DFT results

Q: What does r2SCAN meta-GGA give for tetragonal LaY4In5 in P4/mmm?
A: The closest Y–In contact distance is 3.24 angstrom and the closest La–In contact distance is 3.43 angstrom.

Task: estimate the r²SCAN+U result for C2/c FeSiO3 clinopyroxene.
Answer: closest Si–O contact distance 1.61 angstrom and closest Fe–O contact distance 1.98 angstrom

Task: estimate the r2SCAN meta-GGA result for monoclinic TiNb2O7 in Cm.
Answer: closest Ti–O contact distance 1.73 angstrom and closest Nb–O contact distance 1.81 angstrom

Task: estimate the r²SCAN+U result for tetragonal BaGdCo2O5 in P4/mmm.
Answer: closest Co–O contact distance 1.97 angstrom, closest Gd–O contact distance 2.42 angstrom and closest Ba–O contact distance 2.75 angstrom

Q: What does r2SCAN meta-GGA give for orthorhombic CaSnO3?
A: The closest Sn–O contact distance is 2.06 angstrom and the closest Ca–O contact distance is 2.32 angstrom.

Task: estimate the r²SCAN+rVV10 result for AgNb2PS10 in C2/c.
Answer: closest P–S contact distance 2.02 angstrom, first-neighbor distance r(S–S) 2.02 angstrom, closest Nb–S contact distance 2.47 angstrom and closest Ag–S contact distance 2.57 angstrom

Q: What does r2SCAN meta-GGA give for Sr2Ca2P2O in I4/mmm?
A: The closest Ca–O contact distance is 2.28 angstrom, the closest Sr–O contact distance is 2.71 angstrom and the closest Ca–P contact distance is 3.08 angstrom.

Q: What does r²SCAN+rVV10 give for PdPtTe4 in P2/m?
A: The closest Pt–Te contact distance is 2.69 angstrom and the closest Pd–Te contact distance is 2.70 angstrom.

Task: estimate the r²SCAN+rVV10 result for monoclinic Na2Sn2S3 in Cm.
Answer: closest Sn–S contact distance 2.52 angstrom and closest Na–S contact distance 2.70 angstrom

Q: What does r2SCAN meta-GGA give for hexagonal ScTe in P6_3/mmc?
A: The closest Sc–Te contact distance is 2.89 angstrom.

Task: estimate the r²SCAN+U+rVV10 result for monoclinic NaMn3Cl8 in C2/m.
Answer: closest Mn–Cl contact distance 2.33 angstrom and closest Na–Cl contact distance 2.66 angstrom

Q: What does r2SCAN meta-GGA give for CsCl-type CoGa?
A: The closest Co–Ga contact distance is 2.47 angstrom.

Task: estimate the r2SCAN meta-GGA result for wurtzite-stannite Cu2MgSiSe4.
Answer: closest Si–Se contact distance 2.29 angstrom, closest Cu–Se contact distance 2.40 angstrom and closest Mg–Se contact distance 2.56 angstrom

Task: estimate the r²SCAN+rVV10 result for Bi2Te3-type In2Te3.
Answer: closest In–Te contact distance 2.88 angstrom

Task: estimate the r2SCAN meta-GGA result for hexagonal Y3CoAlS7 in P6_3.
Answer: closest Al–S contact distance 2.23 angstrom, closest Co–S contact distance 2.44 angstrom and closest Y–S contact distance 2.75 angstrom

Task: estimate the r²SCAN+rVV10 result for monoclinic YIn4Br7 in C2/m.
Answer: closest Y–Br contact distance 2.75 angstrom and closest In–Br contact distance 2.88 angstrom

Q: What does r2SCAN meta-GGA give for orthorhombic RbBF4 in Pnma?
A: The closest B–F contact distance is 1.39 angstrom and the closest Rb–F contact distance is 2.89 angstrom.

Task: estimate the r2SCAN meta-GGA result for triclinic GeAt4O12 in P-1.
Answer: closest Ge–O contact distance 1.89 angstrom and closest At–O contact distance 1.91 angstrom

Q: What does r²SCAN+rVV10 give for CaRuB in P4/nmm?
A: The closest Ru–B contact distance is 2.09 angstrom and the closest Ca–B contact distance is 2.93 angstrom.

Task: estimate the r²SCAN+rVV10 result for rhombohedral SrCaNiGa in R3m.
Answer: closest Ni–Ga contact distance 2.41 angstrom, closest Ca–Ga contact distance 3.05 angstrom and closest Sr–Ni contact distance 3.20 angstrom

Q: What does r2SCAN meta-GGA give for orthorhombic Ag2MgGeS4 in Pmn2_1?
A: The closest Ge–S contact distance is 2.22 angstrom, the closest Mg–S contact distance is 2.43 angstrom and the closest Ag–S contact distance is 2.52 angstrom.

Task: estimate the r²SCAN+rVV10 result for Ba2P in P-3m1.
Answer: closest Ba–P contact distance 3.17 angstrom

Q: What does r2SCAN meta-GGA give for monoclinic GaAl7N8 in Cm?
A: The closest Al–N contact distance is 1.88 angstrom and the closest Ga–N contact distance is 1.94 angstrom.

Task: estimate the r²SCAN+rVV10 result for Ba2RhCu in P63/mmc.
Answer: closest Rh–Cu contact distance 2.52 angstrom and closest Ba–Rh contact distance 3.24 angstrom

Q: What does r2SCAN meta-GGA give for trigonal V2Mo7 in P-3m1?
A: The first-neighbor distance r(Mo–Mo) is 2.68 angstrom and the closest V–Mo contact distance is 2.69 angstrom.

Task: estimate the r2SCAN meta-GGA result for monoclinic Mo2SbS2 in P2_1/m.
Answer: closest Mo–S contact distance 2.35 angstrom and closest Mo–Sb contact distance 2.88 angstrom

Q: What does r²SCAN+rVV10 give for CuAu-ordered InAlAs2?
A: The closest Al–As contact distance is 2.47 angstrom and the closest In–As contact distance is 2.61 angstrom.

Q: What does r²SCAN+rVV10 give for rhombohedral ReCl3 in R-3m?
A: The closest Re–Cl contact distance is 2.25 angstrom.

Q: What does r²SCAN+rVV10 give for cubic In8As7P in F-43m?
A: The closest In–P contact distance is 2.58 angstrom and the closest In–As contact distance is 2.62 angstrom.

Q: What does r2SCAN meta-GGA give for orthorhombic Zr4C3O in Cmmm?
A: The closest Zr–C contact distance is 2.29 angstrom and the closest Zr–O contact distance is 2.36 angstrom.

Task: estimate the r2SCAN meta-GGA result for monoclinic Sr3CuPtO6 in C2/c.
Answer: closest Cu–O contact distance 1.98 angstrom, closest Pt–O contact distance 2.03 angstrom and closest Sr–O contact distance 2.46 angstrom

Q: What does r2SCAN meta-GGA give for monoclinic Ca2TiNbO6 in P2_1/m?
A: The closest Ti–O contact distance is 1.99 angstrom, the closest Nb–O contact distance is 2.00 angstrom and the closest Ca–O contact distance is 2.35 angstrom.